Compound; Symmetry; System; Theory; Remark; Result; experiment
cubic AlP; #216; -; GGA-PBEsol; -; lattice constant a 5.472 Å; a = 5.46 Å (cubic)
(Zn, Hf) co-doped layered hexagonal AlN with 8.33% Zn and 8.33% Hf on the cation sites, layers held flat; -; film constrained in plane to the (0001) net of the wurtzite phase, equibiaxial strain -2%, alloy modeled by one Al40Zn4Hf4N48 SQS; r²SCAN+rVV10; not checked against measurements; "lattice constant a 3.098 Å; lattice constant c 4.663 Å"; -
Al0.75Sc0.25N in the NaCl (B1) structure containing 2.08% zinc and 2.08% zirconium on the metal sites; -; zero pressure, one Al34Sc12ZrZnN48 SQS; DFT-LDA; not checked against measurements; lattice constant a 4.157 Å; -
zinc blende Zn0.67Mg0.33O with In on 12.5% of the cation sites and compensating vacancies on 6.25% of the cation sites; -; stress-free, one quasi-random Zn23Mg16In6O48 cell; r2SCAN meta-GGA; not checked against measurements; lattice constant a 4.583 Å; -
potassium- and Ta-codoped perovskite BaTiO3 (4 K for Ba, 4 Ta for Ti, 8 f.u.); -; monoclinic Cc, single special quasirandom structure at zero stress, pseudocubic axes a ≤ b ≤ c; r²SCAN+rVV10; not checked against measurements; "lattice constant a 3.988 Å; lattice constant b 4.011 Å; lattice constant c 4.011 Å; volume per formula unit 64.16 Å³; mean bond angle at the anions that join octahedra 175.5 degrees; largest deviation of a cell angle from 90° 0.1 degrees"; -
(111) rs-MgO/rs-CaO SL; -; period of 2 + 2 cation planes, relaxed to zero stress, R-3m, pseudocubic frame with a ≤ b ≤ c; r²SCAN+rVV10; not checked against measurements; "lattice constant a 4.494 Å; lattice constant b 4.494 Å; lattice constant c 4.494 Å; volume per formula unit 22.69 Å³; largest deviation of a cell angle from 90° 0.2 degrees"; -
sphalerite-type AlN with Ga and Y occupying 4.17% and 4.17% of the cation sublattice, respectively; -; zero pressure, one Al44Ga2Y2N48 SQS; DFT-LDA; not checked against measurements; lattice constant a 4.382 Å; -
zinc blende AlN with In on 4.17% of the cation sites and Y on 4.17% of the cation sites; -; stress-free, one quasi-random Al44In2Y2N48 cell; r²SCAN+rVV10; not checked against measurements; lattice constant a 4.426 Å; -
rock salt Al0.67Sc0.33N with Ca on 2.08% of the cation sites and Si on 2.08% of the cation sites; -; stress-free, one quasi-random Al30Sc16SiCaN48 cell; r²SCAN+rVV10; not checked against measurements; lattice constant a 4.228 Å; -
layered hexagonal phase of Zn0.67Mg0.33O with scandium on 8.33% of the cation sites and a compensating cation-vacancy concentration of 4.17% of those sites, constrained to stay flat; -; zero pressure, one Zn26Mg16Sc4O48 SQS; GGA-PBEsol; not checked against measurements; "lattice constant a 3.459 Å; lattice constant c 4.371 Å"; -
(Zn, Ti) co-doped layered hexagonal AlN with 16.7% Zn and 16.7% Ti on the cation sites, layers held flat; -; film constrained in plane to the (0001) net of the wurtzite phase, equibiaxial strain -3%, alloy modeled by one Al32Zn8Ti8N48 SQS; r²SCAN+rVV10; not checked against measurements; "lattice constant a 3.069 Å; lattice constant c 4.758 Å"; -
layered hexagonal phase of AlN with zirconium on 6.25% of the cation sites and a compensating cation-vacancy concentration of 2.08% of those sites, constrained to stay flat; -; film constrained in plane to the (0001) net of the wurtzite phase, equibiaxial strain +2%, alloy modeled by one Al44Zr3N48 SQS; r2SCAN meta-GGA; not checked against measurements; "lattice constant a 3.216 Å; lattice constant c 4.345 Å"; -
perovskite-phase SrZrO3 with 1 gallium and 1 tantalum co-substituted for zirconium in every 8 formula units; -; lowest-energy configuration found, zero stress, space group P-1, pseudocubic axes with a ≤ b ≤ c; DFT-LDA; not checked against measurements; "lattice constant a 4.014 Å; lattice constant b 4.019 Å; lattice constant c 4.025 Å; volume per formula unit 64.92 Å³; mean bond angle at the anions that join octahedra 156.9 degrees; largest deviation of a cell angle from 90° 0.3 degrees"; -
planar-constrained hexagonal h-Zn0.67Mg0.33O with 8.33% of the cations replaced by Ca; -; zero pressure, one Zn28Mg16Ca4O48 SQS; r²SCAN+rVV10; not checked against measurements; "lattice constant a 3.485 Å; lattice constant c 4.366 Å"; -
KNbO3 in its perovskite form; -; (110) film, -2% biaxial epitaxial strain, Amm2, apc ≤ bpc; DFT-LDA; not checked against measurements; "lattice constant a 3.961 Å; lattice constant b 3.961 Å; lattice constant c 3.885 Å; volume per formula unit 60.91 Å³; mean bond angle at the anions that join octahedra 172.7 degrees; largest deviation of a cell angle from 90° 2.2 degrees"; -
sphalerite-type Al0.75Sc0.25N with Ca and Zr occupying 8.33% and 8.33% of the cation sublattice, respectively; -; zero pressure, one Al28Sc12Zr4Ca4N48 SQS; GGA-PBEsol; not checked against measurements; lattice constant a 4.610 Å; -
(Zn, Ti) co-doped layered hexagonal Al0.75Sc0.25N with 8.33% Zn and 8.33% Ti on the cation sites, layers held flat; -; zero pressure, one Al28Sc12Ti4Zn4N48 SQS; r²SCAN+rVV10; not checked against measurements; "lattice constant a 3.418 Å; lattice constant c 4.303 Å"; -
layered hexagonal (held flat) AlN with Zn on 16.7% of the cation sites and Zr on 16.7% of the cation sites; -; clamped to the wurtzite phase's (0001) plane at +2% biaxial strain, one quasi-random Al32Zn8Zr8N48 cell; GGA-PBEsol; not checked against measurements; "lattice constant a 3.290 Å; lattice constant c 4.511 Å"; -
CaTiO3 (perovskite, 8 f.u. cell, 4 La in place of Ca, 4 Sc in place of Ti); -; one SQS supercell relaxed to zero stress, P1 symmetry, pseudocubic a ≤ b ≤ c; DFT-LDA; not checked against measurements; "lattice constant a 3.880 Å; lattice constant b 3.891 Å; lattice constant c 3.893 Å; volume per formula unit 58.77 Å³"; -
sphalerite-type GaN with Sr and Hf occupying 4.17% and 4.17% of the cation sublattice, respectively; -; zero pressure, one Ga44Sr2Hf2N48 SQS; GGA-PBEsol; not checked against measurements; lattice constant a 4.557 Å; -
Al- and H-doped o-HfO2 (Pca2₁), Al on 6.25% of cation sites and H on 3.12% of anion sites; -; zero pressure, one Hf30Al2O62H2 SQS; r²SCAN+rVV10; not checked against measurements; "lattice constant a 5.231 Å; lattice constant b 4.990 Å; lattice constant c 5.006 Å"; -
sphalerite-type AlN with Li and Ti occupying 8.33% and 16.7% of the cation sublattice, respectively; -; zero pressure, one Al36Ti8Li4N48 SQS; DFT-LDA; not checked against measurements; lattice constant a 4.388 Å; -
ZnO in the NaCl (B1) structure containing 8.33% lithium and 8.33% aluminum on the metal sites; -; zero pressure, one Zn40Li4Al4O48 SQS; GGA-PBEsol; not checked against measurements; lattice constant a 4.232 Å; -
planar-constrained hexagonal h-ZnO with 8.33% of the cations replaced by Be; -; film constrained in plane to the (0001) net of the wurtzite phase, equibiaxial strain -3%, alloy modeled by one Zn44Be4O48 SQS; r²SCAN+rVV10; not checked against measurements; "lattice constant a 3.083 Å; lattice constant c 5.655 Å"; -
16-formula-unit rock-salt MgO supercell with 1 Al_Mg and 1 N_O; -; lowest-energy configuration found, zero stress, space group I4mm, pseudocubic axes with a ≤ b ≤ c; GGA-PBEsol; not checked against measurements; "lattice constant a 4.204 Å; lattice constant b 4.208 Å; lattice constant c 4.208 Å; volume per formula unit 18.61 Å³"; -
BaTiO3 (perovskite, 8 f.u. cell, 6 Ca in place of Ba, 6 Hf in place of Ti); -; monoclinic Cc, single special quasirandom structure at zero stress, pseudocubic axes a ≤ b ≤ c; GGA-PBEsol; not checked against measurements; "lattice constant a 3.984 Å; lattice constant b 3.984 Å; lattice constant c 4.011 Å; volume per formula unit 63.66 Å³"; -
TiO2 (anatase, 16 f.u.) with Ti partially replaced by 1 Mg and 1 W; -; lowest-energy configuration found, zero stress, space group Pmm2, ideal anatase axes a ≤ b; r²SCAN+rVV10; not checked against measurements; "lattice constant a 3.784 Å; lattice constant b 3.788 Å; lattice constant c 9.555 Å; volume per formula unit 34.24 Å³"; -
polar orthorhombic (Pca21) Hf0.5Zr0.5O2 with Y on 6.25% of the cation sites and Cl on 3.12% of the anion sites; -; stress-free, one quasi-random Hf15Zr15Y2O62Cl2 cell; r²SCAN+rVV10; not checked against measurements; "lattice constant a 5.297 Å; lattice constant b 5.092 Å; lattice constant c 5.103 Å"; -
(Mg, Zr) co-doped layered hexagonal AlN with 8.33% Mg and 8.33% Zr on the cation sites, layers held flat; -; film constrained in plane to the (0001) net of the wurtzite phase, equibiaxial strain +1%, alloy modeled by one Al40Mg4Zr4N48 SQS; GGA-PBEsol; not checked against measurements; "lattice constant a 3.214 Å; lattice constant c 4.428 Å"; -
Al0.75Sc0.25N in the NaCl (B1) structure containing 2.08% zinc and 2.08% hafnium on the metal sites; -; zero pressure, one Al34Sc12HfZnN48 SQS; DFT-LDA; not checked against measurements; lattice constant a 4.156 Å; -
Sc- and H-doped o-HfO2 (Pca2₁), Sc on 6.25% of cation sites and H on 3.12% of anion sites; -; zero pressure, one Hf30Sc2O62H2 SQS; GGA-PBEsol; not checked against measurements; "lattice constant a 5.218 Å; lattice constant b 5.015 Å; lattice constant c 5.045 Å"; -
cubic (B1) AlN with 6.25% Mg on the cation sublattice and 2.08% compensating vacancies on the N sublattice; -; zero pressure, one Al45Mg3N47 SQS; r2SCAN meta-GGA; not checked against measurements; lattice constant a 4.062 Å; -